[PET-MAD-S 1.6 (machine-learned potential)] AlGe9Si2 [P1], middle pair: defect–defect interaction energy (negative if attractive) = 0.243 eV
[r²SCAN+SOC] Ta8Nb2C7S [Cm, #8], close pair (remark: doubtful: it includes the strain energy of another functional's geometry): defect–defect interaction energy (negative if attractive) = -0.590 eV